DFT results

At the DFT-r2SCAN level, hexagonal MgReC2 [P63/mmc] shows a volume of 10.4 Å³ per atom.
At the r2SCAN+DMFT at 600 K with no U on the anions, paramagnetic, from the conductivity under 0.5 eV level, monoclinic VO [C2/m] shows a plasma energy of the conductivity under 0.5 eV by DMFT of 3.02 eV.
At the DFT-HSE06 level, orthorhombic HgGeS [Pmn21] (carriers: electrons) shows an electron mass in HSE06, in the lightest direction of 0.04 mₑ, an electron mass in HSE06, in the heaviest direction of 0.07 mₑ, an assured density-of-states mass of the electrons in HSE06 of 0.05 mₑ, a complexity factor of the electrons in HSE06 of 0.9, an assured complexity factor of the electrons in HSE06 of 0.9 and a least vertical distance from the electrons' band to the next, near its edge, in HSE06 of 1.57 eV.
According to DFT-r2SCAN, a monoclinic SrOs2RhIrB4(30-1) slab [P2] has a work function of 4.42 eV.
According to DFT-r2SCAN, a rhombohedral CsTa3O8(01-12) slab [R-3c] has an ionization potential of 6.14 eV.
At the DFT-r2SCAN level, triclinic Sc2Ti5O13 [P-1] shows a net moment of 0.00 μB per atom.
According to DFT-r2SCAN, orthorhombic Ag2AuGe [Pmm2] has a net moment of 0.00 μB per atom.
According to DFT-r2SCAN, orthorhombic NbMoCN [Pmm2] has a density of 8.40 g/cm³, an energy above competing phases of 38 meV/atom, a cohesive energy of 6.83 eV/atom and a states at Fermi level of 0.12 per eV per atom.